Calculated properties

bare (111)-oriented copper surface, surface Cu atom (bonded to 9 Cu, and to P of the adsorbate; 0.1 Å below the adsorbate-free surface's top heavy atom; one of 2 alike) beside reacted PCl3 (split into P (on Cu) and 3 × Cl (on Cu)), coverage 1.14 per nm² by PBEsol ΔSCF on r2SCAN+rVV10 geometries (remark: its lab check passed, but had no case like this; other products may be lower) -> Cu 2p3/2 XPS peak position on a Fermi-referenced binding-energy scale calibrated with one measured line 933.02 eV, ΔBE(Cu 2p3/2) vs. the substrate peak 0.20 eV